Calculated properties

rhombohedral Pd₃CuSe₆ [#146], sulfur substitutional on selenium (S_Se) (site 1 of 2), substitution level 1/24 | HSE03 | near-Fermi-level density of states (DOS, window half-width ≈ 0.4 eV) 0.345 states/eV per atom